First-principles data

Q: What does DFT-HSE06 give for interstitial H in cubic Sc2O3 [Ia-3] (net spin 1 μB at charge 0 and 0 μB at charge -1) (remark: one charge is never the lowest (negative U))?
A: The mass-weighted displacement ΔQ between charge states 0 and -1 is 2.40 amu^½ Å and the maximum ionic displacement between the 0 and -1 charge states is 0.15 Å.

Task: estimate the r2SCAN+rVV10 result for a shorted capacitor of wurtzite Al0.67Sc0.33N (0001) on Mo(110) and under Ru(0001) (8 cation planes thick, ordered alloy with zigzag chains of the rarer cation, bcc Mo and hcp Ru strained to fit the film, abrupt single-domain model, polarized away from the top interface, at the interface that the polarization points toward) (remark: not checked against measurements).
Answer: areal density of Sc(film)–Mo(electrode) contacts 18.1 per nm², minimum distance between Sc in the film and Mo in the electrode 2.79 Å and average Sc(film)–Mo(electrode) contact distance 3.50 Å